BiMo2O7(O3) (P21/m)
functional: r2SCAN+rVV10
magnetic moment: 0.08 μB per atom

SrCaBi (P4/nmm)
functional: r2SCAN+rVV10
intraband plasma frequency: 1.35 eV
√⟨v_F²⟩: 4.44 ×10⁵ m/s
figure of merit ρ_0λ: 127 ×10⁻¹⁶ Ω m²
ħω_p,min: 1.14 eV
maximum plasma energy ħω_p: 1.69 eV
ρλ product along the best axis: 93.4 ×10⁻¹⁶ Ω m²

Ba2CaPd4Sn3 (P-4m2)
functional: r²SCAN
intraband plasma frequency: 3.16 eV
√⟨v_F²⟩: 3.99 ×10⁵ m/s
figure of merit ρ_0λ: 21.4 ×10⁻¹⁶ Ω m²
ħω_p,min: 2.20 eV
maximum plasma energy ħω_p: 3.55 eV
ρλ product along the best axis: 17.5 ×10⁻¹⁶ Ω m²

Pt6B (C2/c)
functional: r²SCAN
average volume per atom: 14.4 Å3/atom

RbCdSbBr6 (P312)
functional: r2SCAN+rVV10 shifted to the HSE06 gap
long-wavelength limit of the optical refractive index n_∞: 2.00
electronic dielectric constant: 4.02
real part of the complex refractive index at 589 nm: 2.11
long-wavelength Δn: 0.028
birefringence (λ = 589 nm): 0.038
Abbe value: 13

Ba2CaLa (P4mm)
functional: r²SCAN
bulk elastic modulus: 12 GPa

BaP6N12H4 (Fmm2)
functional: r²SCAN
⟨V_Bader⟩(Ba): 25.0 Å³
⟨V_Bader⟩(P): 3.4 Å³
⟨V_Bader⟩(N): 16.6 Å³
⟨V_Bader⟩(H): 3.2 Å³

CsKUF6 (P312)
functional: r2SCAN+U
electron density-of-states effective mass: 38 m_0
300 K effective density of conduction-band states N_C: 5.8e+21 cm^-3
energy separation to the next conduction band of the same spin: 0.00 eV
energy offset to the CBM of the other spin channel: 0.57 eV
m_h* (DOS): 28 m_0
effective valence band density of states (300 K): 3.7e+21 cm^-3

C4H16Fe3N4Se4 (C2/c)
functional: r2SCAN+rVV10
bulk modulus divided by modulus of rigidity: 1.85
longitudinal sound velocity v_L: 3.56 km/s
sound velocity v_T (shear mode): 2.00 km/s
average sound velocity: 2.22 km/s
Debye temperature: 301 K
lower limit of lattice thermal conductivity: 0.87 W/(m K)

Y3CuGa3Sn2 (P-62m)
functional: r²SCAN
reflectance at a wavelength of 450 nm: 57 %
reflectance at a wavelength of 550 nm: 58 %
reflectance at a wavelength of 633 nm: 53 %
reflectance at a wavelength of 650 nm: 53 %

C24H24N2O2 (P-1)
functional: r2SCAN+rVV10
electron mass parallel to the a-axis: 2.3 m_0
electron effective mass at 11° from [01−1]: 30 m_0

CrRu2Zn (P4/mmm)
functional: r²SCAN
magnetic moment: 0.22 μB per atom

Rb2MnV2O6Cl2 (Iba2)
functional: r2SCAN+U
⟨V_Bader⟩(Rb): 27.2 Å³
⟨V_Bader⟩(Mn): 11.4 Å³
⟨V_Bader⟩(V): 7.7 Å³
⟨V_Bader⟩(O): 17.8 Å³
⟨V_Bader⟩(Cl): 31.5 Å³

SrLaAuSe3 (Pnma)
functional: r2SCAN+rVV10
average Sr Bader charge: 1.54 e
average La Bader charge: 1.82 e
average Au Bader charge: -0.26 e
average Se Bader charge: -1.03 e

MnFe2AuN (P4/mmm)
functional: r²SCAN
N 2p orbital occupancy per atom: 4.4
normalized first moment of the occupied N 2p projected density of states about E_F: -6.30 eV

CsNa3Pb4Br12 (Im-3)
functional: r2SCAN+rVV10
centroid of the occupied Br 4p PDOS (E_VBM = 0): -2.19 eV